Crystal  Space group  Case  Theory  Remark  Result
Mg2ScAg  F-43m  -  r2SCAN meta-GGA  -  density of states within about 0.2 eV of the Fermi level 0.550 states/eV per atom; mean Fermi velocity 4.377 10⁵ m/s; Drude plasma energy (mean over directions) 3.903 eV; resistivity times mean free path, ρλ (mean over directions) 16.56 10⁻¹⁶ Ω m²
TiMoRu6  P4/mmm  -  BLYP  -  density of states within about 0.2 eV of the Fermi level 1.153 states/eV per atom
ZrV₂S₃Se₃  P3m1, no. 156  -  HSE06+D3(BJ)  -  density of states within about 0.2 eV of the Fermi level 0.211 states/eV per atom; spin polarisation near the Fermi level 74.77 %; largest spin moment on one atom 1.232 μB
LaFeGe  I4₁md, no. 109  -  DFT (PBEsol)  not the ground state  density of states within about 0.2 eV of the Fermi level 1.315 states/eV per atom; spin polarisation near the Fermi level -49.58 %; shear modulus (Hill average) 29.79 GPa; Young's modulus (Hill average) 79.83 GPa; elastic constant C11 126.6 GPa; elastic constant C12 59.53 GPa
Mo2Ti3Mn  R-3m  on the lattice of Ta2Ti3Mn  HSEsol  doubtful: the k-mesh, or the interpolation on it, may be too coarse  density of states within about 0.2 eV of the Fermi level 0.614 states/eV per atom
Ca₃Mg  Pm3̄m, no. 221  -  HISS  -  density of states within about 0.2 eV of the Fermi level 0.797 states/eV per atom
VNi₆Bi  P4/mmm, no. 123  -3% biaxial strain in the (001) plane, other dimensions held  r2SCAN meta-GGA  doubtful: the average over energy may be far from the value at the Fermi level itself, and can even change the other way  density of states within about 0.2 eV of the Fermi level 0.695 states/eV per atom
Zr₂WS₂Se₄  P3m1, no. 156  -  rVV10  -  density of states within about 0.2 eV of the Fermi level 0.290 states/eV per atom; shear modulus (Hill average) 25.53 GPa; Young's modulus (Hill average) 62.84 GPa; elastic constant C11 113.6 GPa; elastic constant C12 24.57 GPa; elastic constant C13 13.69 GPa
ScAu₂Zn  Fm3̄m, no. 225  -  TM  -  density of states within about 0.2 eV of the Fermi level 0.477 states/eV per atom; mean Fermi velocity 7.353 10⁵ m/s
Ta₃Mn₂Fe  P4/mmm, no. 123  on the lattice of V3Mn2Fe  r2SCAN meta-GGA  -  density of states within about 0.2 eV of the Fermi level 0.495 states/eV per atom; spin polarisation near the Fermi level 54.74 %; largest spin moment on one atom 1.238 μB
CdPd₂Cu  Fm3̄m, no. 225  -  DFT (PBEsol)  -  density of states within about 0.2 eV of the Fermi level 0.228 states/eV per atom; mean Fermi velocity 8.290 10⁵ m/s; shear modulus (Hill average) 36.03 GPa; Young's modulus (Hill average) 100.4 GPa; elastic constant C11 169.8 GPa; elastic constant C12 150.7 GPa
Ag₄CuAl₅  P4/mmm, no. 123  -  HSE06 hybrid DFT  -  density of states within about 0.2 eV of the Fermi level 0.301 states/eV per atom
2H-tantalum(IV) sulfide  P6₃/mmc, no. 194  +1.5% biaxial strain in the (0001) plane  rev-vdW-DF2  -  density of states within about 0.2 eV of the Fermi level 0.834 states/eV per atom; energy relative to the unstrained cell 7.233 meV/atom; mean in-plane stress, positive in tension 3.925 GPa
Ta₃Nb₃CN₂  P3m1, no. 156  -  BLYP  -  density of states within about 0.2 eV of the Fermi level 0.447 states/eV per atom
LaGa₂  Fd3̄m, no. 227  -  HSE06 hybrid DFT  -  density of states within about 0.2 eV of the Fermi level 0.507 states/eV per atom
Y₂Zn  I4/mcm, no. 140  -  DFT (PBEsol)  -  density of states within about 0.2 eV of the Fermi level 1.745 states/eV per atom; elastic constant C11 53.47 GPa; elastic constant C12 60.34 GPa; elastic constant C13 43.81 GPa; elastic constant C33 78.58 GPa; elastic constant C44 2.65 GPa
WRh₂  Immm, no. 71  -  WC  -  density of states within about 0.2 eV of the Fermi level 0.977 states/eV per atom; mean Fermi velocity 3.976 10⁵ m/s
VNb₃C₂N₂  P4/mmm, no. 123  -  rev-vdW-DF2  -  density of states within about 0.2 eV of the Fermi level 0.538 states/eV per atom
La₂YO₃  P3̄m1, no. 164  -1.2% biaxial strain in the (0001) plane  DFT-LDA  -  density of states within about 0.2 eV of the Fermi level 0.448 states/eV per atom; energy relative to the unstrained cell 2.833 meV/atom; mean in-plane stress, positive in tension -2.351 GPa
Ni₄GaGe₃  Im3̄m, no. 229  -  mBEEF  -  density of states within about 0.2 eV of the Fermi level 0.366 states/eV per atom
Ni₂AuAg₃  P4/mmm, no. 123  -  r2SCAN meta-GGA  -  density of states within about 0.2 eV of the Fermi level 0.838 states/eV per atom; spin polarisation near the Fermi level -61.18 %; largest spin moment on one atom 0.387 μB
Sc₂SbBi  P6₃/mmc, no. 194  at 4 GPa  DFT-LDA  -  density of states within about 0.2 eV of the Fermi level 0.236 states/eV per atom
MoPd₃  Pmm2, no. 25  -  rev-vdW-DF2  -  density of states within about 0.2 eV of the Fermi level 1.134 states/eV per atom; mean Fermi velocity 3.042 10⁵ m/s
ZrTi₂AgN  P4/mmm, no. 123  +2% uniaxial strain along [110], other dimensions held  HSE06 hybrid DFT  -  density of states within about 0.2 eV of the Fermi level 0.456 states/eV per atom; energy relative to the unstrained cell 5.632 meV/atom; uniaxial stress, positive in tension 5.967 GPa
Nb₃Ru₄Mo  P4/mmm, no. 123  -  r2SCAN meta-GGA  -  density of states within about 0.2 eV of the Fermi level 1.247 states/eV per atom
FePtSi2  P4/mmm  -  DFT-LDA  -  density of states within about 0.2 eV of the Fermi level 0.441 states/eV per atom; mean Fermi velocity 5.608 10⁵ m/s; spin polarisation near the Fermi level 7.49 %; largest spin moment on one atom 1.290 μB
Nb₂TiSiC₄  P3m1, no. 156  +2.4% uniaxial strain along [11-20], other dimensions held  MS1  -  density of states within about 0.2 eV of the Fermi level 0.446 states/eV per atom; energy relative to the unstrained cell 6.203 meV/atom; uniaxial stress, positive in tension 6.504 GPa
Zr₅Hg  P4/mmm, no. 123  on the lattice of Zr5Zn  MS-PBEl  -  density of states within about 0.2 eV of the Fermi level 1.274 states/eV per atom
L12 Ni₃Ge  -  +1.6% uniaxial strain along [111]  WC  -  density of states within about 0.2 eV of the Fermi level 0.599 states/eV per atom; mean Fermi velocity 1.439 10⁵ m/s
ZrMoGe₂Sb₂  P4mm, no. 99  -  HSE06 hybrid DFT  -  density of states within about 0.2 eV of the Fermi level 0.219 states/eV per atom
Ca₆InGaO₂  Fm3̄m, no. 225  at 4 GPa  HSE06 hybrid DFT  -  density of states within about 0.2 eV of the Fermi level 0.581 states/eV per atom
MoAu₂Ag  P4/mmm, no. 123  -  HISS+SOC  -  density of states within about 0.2 eV of the Fermi level 0.460 states/eV per atom; mean Fermi velocity 4.907 10⁵ m/s